Q: What does GGA-PBE give for a neutral Sb vacancy in Al2SbP in P-4m2 (32-atom cell)?
A: The average outward displacement of the defect's nearest neighbors is -0.430 Å and the largest host-atom relaxation distance is 0.648 Å.

Task: estimate the GGA-PBE result for wurtzite aluminum nitride (10-10) (13.5-Å-thick slab) (remark: doubtful: it includes the strain energy of another functional's geometry).
Answer: specific surface energy 2.20 J m⁻²

Q: What does GGA-PBEsol give for bismuth at the germanium position (Bi_Ge) (next to 1 C) in CGe3Si2 in Cm (substitution level 1/18)?
A: The DOS near EF (about ±0.4 eV) is 0.142 states/eV per atom.

Q: What does LDA give for a neutral Ge vacancy (site 1 of 3) in SiGe3S4Se4 in P1 (36-atom cell, from the pure elements)?
A: The defect formation energy is 2.59 eV.

Task: estimate the MACE-MPA-0 (machine-learned potential) result for CsK2Nb4O12Rb in I4/mmm (remark: doubtful: the cell and its end members may not have kept one structure).
Answer: enthalpy of mixing ΔH_mix from the P4/mmm end members RbKNb2O6 and CsKNb2O6 0.407 meV/atom

Task: estimate the PBE+D3(BJ) result for tantalum molybdenum sulfide (TaMoS4) in Pm.
Answer: avg. interlayer spacing 5.868 Å

Task: estimate the GGA-PBEsol result for a thin film exposing the (110) face of intermetallic LaCu2In (thickness ≈ 7 Å, Sc substituted for the outermost In).
Answer: work function 3.00 eV

Task: estimate the PBE+D3(BJ) result for an isolated sheet of InSSe2Y in R3m (2 monolayers).
Answer: effective mass of electrons 0.47 m_0

Task: estimate the PET-OMAD-S (machine-learned potential) result for aluminum indium phosphide (Al5InP6) in P31m.
Answer: polycrystalline shear modulus in the Voigt-Reuss-Hill approximation 38.56 GPa, Young's modulus (Voigt–Reuss–Hill average) 99.46 GPa, frequency of the highest optical mode at Γ in the computed cell 441.1 cm^-1 and enthalpy of mixing ΔH_mix from the P63mc end members InP and AlP 1.918 meV/atom

Q: What does GGA-PBEsol give for bismuth(III) selenide (001) in Pnma (11.4-Å-thick slab)?
A: The CBM depth below vacuum is 4.34 eV.

Task: estimate the LDA result for CuAu-type NiPt (110) (5.7-Å-thick slab).
Answer: calculated E_gap 0.00 eV
Experiment gives bulk Pt0.5Ni0.5 (alloy, disordered fcc, Fm-3m) a band gap of 0 eV (a metal, no gap).

Q: What does GGA-PBE give for manganese cobalt germanide (Mn3Co3Ge2) in Amm2?
A: The DOS near EF (about ±0.4 eV) is 1.135 states/eV per atom, the spin polarization near EF is -15.23 % and the largest local magnetic moment (spin contribution) is 1.957 Bohr magnetons.